Computed values

Within r2SCAN meta-GGA, monoclinic Sr5Au4 in P2_1/c, #14 is found to have a net magnetic moment of 0.00 μB/atom.

cubic Ra2ZnTeO6 in Fm-3m, #225 was studied in r2SCAN meta-GGA, where its net magnetic moment equals 0.00 μB/atom.

trigonal BiMoO4(IO3) in P3, #143 was studied in vdW-DF-cx, where its net magnetic moment equals 0.00 μB/atom.

orthorhombic NbRu2 in Immm, #71 was studied in GGA-PBE, where its net magnetic moment equals 0.00 μB/atom.

rhombohedral PtSeS in R3m, #160 was studied in r2SCAN+rVV10, where its net magnetic moment equals 0.00 μB/atom.

BaGaGeH in P3m1 was studied in r2SCAN meta-GGA, where its net magnetic moment equals 0.00 μB/atom.

cubic TiVRe2 in Fm-3m, #225 was studied in r2SCAN meta-GGA, where its net magnetic moment equals 0.00 μB/atom.

Within r2SCAN meta-GGA, tetragonal Li2BeSiS4 in I-42m, #121 is found to have a net magnetic moment of 0.00 μB/atom.